At the PET-MAD-S 1.6 (machine-learned potential) level, Si3Ge2C7 (Cm) (remark: doubtful: the cell and its end members may not have kept one structure) shows a Si₅C₇–Ge₅C₇ mixing energy (Cm endmembers as reference) of 14.53 meV atom⁻¹.